Crystal, Symmetry, Case, Method, Remark, Result
ordered Ga0.25Al0.75N, Pm, "(001) biaxial strain, ε∥ = +2.25%, ε⊥ = 0", PBEsol, -, strain energy 15.14 meV atom⁻¹; direction-averaged in-plane stress σip (positive for tension) 9.798 GPa
CSi3, R3m, +1.2% biaxial strain in the (0001) plane, PBE, doubtful, strain energy 1.287 meV atom⁻¹
InNbO2S2, P21, "+1.6% biaxial strain in the (001) plane, other dimensions held", PBEsol, -, strain energy 4.298 meV atom⁻¹; direction-averaged in-plane stress σip (positive for tension) 2.899 GPa
TiSiO4, P2, +2% (010) biaxial strain, MACE-MPA-0 (machine-learned potential), -, strain energy 2.723 meV atom⁻¹; direction-averaged in-plane stress σip (positive for tension) 1.393 GPa
NbZrTi2Si4, Pmmm, +2.4% uniaxial strain along [001], PET-OMAD-S (machine-learned potential), -, strain energy 4.213 meV atom⁻¹; uniaxial stress (tension positive) 3.522 GPa
Ta2NbVO10, Pm, "ε = +1.5% along [001], all other strain components zero", PBE, -, strain energy 2.514 meV atom⁻¹; uniaxial stress (tension positive) 4.272 GPa
PbSi4Ge5, I-4m2, -1% biaxial strain in the (001) plane, PET-OMAD-S (machine-learned potential), -, strain energy 1.369 meV atom⁻¹; direction-averaged in-plane stress σip (positive for tension) -0.970 GPa
monoclinic Li2ZrO3, -, -1% (001) biaxial strain, PBE, -, strain energy 1.431 meV atom⁻¹; direction-averaged in-plane stress σip (positive for tension) -2.176 GPa
B2 TiZn, Pm-3m, +1.6% (001) biaxial strain, WC, -, strain energy 2.232 meV atom⁻¹; direction-averaged in-plane stress σip (positive for tension) 1.400 GPa
ordered Sn1.5Ge1.5N4, P-6, +2% (0001) biaxial strain, PBE, -, strain energy 8.518 meV atom⁻¹; direction-averaged in-plane stress σip (positive for tension) 4.863 GPa
V2O3, R-3m, -1.6% biaxial strain in the (0001) plane, PET-MAD-S 1.6 (machine-learned potential), -, strain energy 9.920 meV atom⁻¹; direction-averaged in-plane stress σip (positive for tension) -5.329 GPa
delta-MoN, P63mc, -2% uniaxial strain along [0001], r²SCAN, doubtful, strain energy 7.980 meV atom⁻¹
Sc2Ge2Te5, P-3m1, +0.5% axial strain in the [1-100] direction, rev-vdW-DF2, -, strain energy 0.134 meV atom⁻¹; uniaxial stress (tension positive) 0.330 GPa
GaAlNP, Pmm2, "(001) biaxial strain, ε∥ = +2%, ε⊥ = 0", PBE, -, strain energy 9.426 meV atom⁻¹; direction-averaged in-plane stress σip (positive for tension) 4.878 GPa
ordered Ga0.5Al0.5Sb, R3m, -4.5% axial strain in the [11-20] direction, PET-OMat-S (machine-learned potential), -, strain energy 15.94 meV atom⁻¹; uniaxial stress (tension positive) -3.759 GPa
Si2CGe, Cm, -1.2% biaxial strain in the (010) plane, PBEsol, doubtful, strain energy 2.933 meV atom⁻¹